triclinic Cl10 Ru1 Y6 (P1̄), Ru-99 Moessbauer spectrometry; r²SCAN+rVV10; δ(Ru) relative to metallic Ru: 0.62 mm/s; eQV_zz(Ru): -1.72 mm/s; Ru-site Vzz: -22.2 ×10²¹ V/m²; asymmetry parameter of the electric field gradient at Ru: 0.15
monoclinic Au2 La6 Ru1 (P2₁/c), Ru-99 Moessbauer spectrometry; r2SCAN; δ(Ru) relative to metallic Ru: 0.49 mm/s; eQV_zz(Ru): 0.20 mm/s; Ru-site Vzz: 2.57 ×10²¹ V/m²; asymmetry parameter of the electric field gradient at Ru: 0.86
Y5Ru2Pt (I4/mcm), 99Ru Mössbauer spectrum; r2SCAN; δ(Ru) relative to metallic Ru: 0.24 mm/s; eQV_zz(Ru): -0.15 mm/s; Ru-site Vzz: -1.87 ×10²¹ V/m²; asymmetry parameter of the electric field gradient at Ru: 0.28
hexagonal Al3 Ge2 Ru1 Y3 (P6̄2m), Ru-99 Moessbauer spectrometry; r2SCAN; δ(Ru) relative to metallic Ru: -0.22 mm/s; eQV_zz(Ru): 0.07 mm/s; Ru-site Vzz: 0.92 ×10²¹ V/m²; asymmetry parameter of the electric field gradient at Ru: 0.00
NbRuAu (Cmcm), 99Ru Mössbauer spectrum; r2SCAN; δ(Ru) relative to metallic Ru: -0.06 mm/s; eQV_zz(Ru): 0.37 mm/s; Ru-site Vzz: 4.72 ×10²¹ V/m²; asymmetry parameter of the electric field gradient at Ru: 0.47
rhombohedral Ag3 F3 O3 Ru1 (R3), Ru-99 Moessbauer spectrometry; r2SCAN; δ(Ru) relative to metallic Ru: 0.12 mm/s; eQV_zz(Ru): -0.38 mm/s; Ru-site Vzz: -4.89 ×10²¹ V/m²; asymmetry parameter of the electric field gradient at Ru: 0.00
Ba3SrRu2O9 (C2/c), 99Ru Mössbauer spectrum; r2SCAN; δ(Ru) relative to metallic Ru: 0.08 mm/s; eQV_zz(Ru): -0.16 mm/s; Ru-site Vzz: -2.01 ×10²¹ V/m²; asymmetry parameter of the electric field gradient at Ru: 0.59
filled skutterudite BaRu₄Sb₁₂, Ru-99 Moessbauer spectrometry; r2SCAN; δ(Ru) relative to metallic Ru: -0.53 mm/s; eQV_zz(Ru): 0.36 mm/s; Ru-site Vzz: 4.67 ×10²¹ V/m²; asymmetry parameter of the electric field gradient at Ru: 0.00
tetragonal Al1 Nb1 Ru2 (P4/mmm), Ru-99 Moessbauer spectrometry; r2SCAN; δ(Ru) relative to metallic Ru: -0.24 mm/s; eQV_zz(Ru): -0.32 mm/s; Ru-site Vzz: -4.19 ×10²¹ V/m²; asymmetry parameter of the electric field gradient at Ru: 0.34
monoclinic Ga2 La2 Ru1 (C2/m), Ru-99 Moessbauer spectrometry; r2SCAN; δ(Ru) relative to metallic Ru: -0.36 mm/s; eQV_zz(Ru): 0.27 mm/s; Ru-site Vzz: 3.50 ×10²¹ V/m²; asymmetry parameter of the electric field gradient at Ru: 0.19
orthorhombic Ru1 Zn5 Zr6 (Cmmm), Ru-99 Moessbauer spectrometry; r2SCAN; δ(Ru) relative to metallic Ru: 0.13 mm/s; eQV_zz(Ru): 0.13 mm/s; Ru-site Vzz: 1.70 ×10²¹ V/m²; asymmetry parameter of the electric field gradient at Ru: 0.42
monoclinic La12 Pt5 Ru2 (C2/m), Ru-99 Moessbauer spectrometry; r2SCAN; δ(Ru) relative to metallic Ru: 0.31 mm/s; eQV_zz(Ru): -0.59 mm/s; Ru-site Vzz: -7.66 ×10²¹ V/m²; asymmetry parameter of the electric field gradient at Ru: 0.70
monoclinic Bi4 Br2 Ru1 (C2/m), Ru-99 Moessbauer spectrometry; r²SCAN+rVV10; δ(Ru) relative to metallic Ru: -0.55 mm/s; eQV_zz(Ru): -0.26 mm/s; Ru-site Vzz: -3.37 ×10²¹ V/m²; asymmetry parameter of the electric field gradient at Ru: 0.53
Sc10RuAl3 (P63/mmc), 99Ru Mössbauer spectrum; r2SCAN; δ(Ru) relative to metallic Ru: 0.46 mm/s; eQV_zz(Ru): 1.11 mm/s; Ru-site Vzz: 14.3 ×10²¹ V/m²; asymmetry parameter of the electric field gradient at Ru: 0.00
Sc4Ru2CuGa (R-3m), 99Ru Mössbauer spectrum; r2SCAN; δ(Ru) relative to metallic Ru: 0.10 mm/s; eQV_zz(Ru): 0.00 mm/s
cubic Nb6 Ru1 Zn1 (Pm3̄), Ru-99 Moessbauer spectrometry; r2SCAN; δ(Ru) relative to metallic Ru: 0.18 mm/s; eQV_zz(Ru): 0.00 mm/s
La7Ru2Ag2 (Cmmm), 99Ru Mössbauer spectrum; r2SCAN; δ(Ru) relative to metallic Ru: 0.34 mm/s; eQV_zz(Ru): -0.62 mm/s; Ru-site Vzz: -8.05 ×10²¹ V/m²; asymmetry parameter of the electric field gradient at Ru: 0.42
Ru2WAl (Fm-3m), 99Ru Mössbauer spectrum; r2SCAN; δ(Ru) relative to metallic Ru: -0.26 mm/s; eQV_zz(Ru): 0.00 mm/s
hexagonal Mo4 Ru1 Zr9 (P6₃/mmc), Ru-99 Moessbauer spectrometry; r2SCAN; δ(Ru) relative to metallic Ru: 0.45 mm/s; eQV_zz(Ru): 0.79 mm/s; Ru-site Vzz: 10.3 ×10²¹ V/m²; asymmetry parameter of the electric field gradient at Ru: 0.00
orthorhombic P1 Ru1 W1 (Pnma), Ru-99 Moessbauer spectrometry; r2SCAN; δ(Ru) relative to metallic Ru: -0.32 mm/s; eQV_zz(Ru): -0.21 mm/s; Ru-site Vzz: -2.76 ×10²¹ V/m²; asymmetry parameter of the electric field gradient at Ru: 0.66
tetragonal Fe1 Ru1 Ti1 V1 (P4mm), Ru-99 Moessbauer spectrometry; r2SCAN; δ(Ru) relative to metallic Ru: 0.11 mm/s; eQV_zz(Ru): 0.13 mm/s; Ru-site Vzz: 1.69 ×10²¹ V/m²; asymmetry parameter of the electric field gradient at Ru: 0.00
RaRuF6 (R-3m), 99Ru Mössbauer spectrum; r2SCAN; δ(Ru) relative to metallic Ru: -0.32 mm/s; eQV_zz(Ru): -2.07 mm/s; Ru-site Vzz: -26.8 ×10²¹ V/m²; asymmetry parameter of the electric field gradient at Ru: 0.07
trigonal Ga6 Mg2 Ru1 (P3̄m1), Ru-99 Moessbauer spectrometry; r2SCAN; δ(Ru) relative to metallic Ru: -0.52 mm/s; eQV_zz(Ru): -0.43 mm/s; Ru-site Vzz: -5.57 ×10²¹ V/m²; asymmetry parameter of the electric field gradient at Ru: 0.00
orthorhombic RuB₄ (ruthenium tetraboride) (Pmmn), Ru-99 Moessbauer spectrometry; r2SCAN; δ(Ru) relative to metallic Ru: -0.11 mm/s; eQV_zz(Ru): -0.47 mm/s; Ru-site Vzz: -6.05 ×10²¹ V/m²; asymmetry parameter of the electric field gradient at Ru: 0.67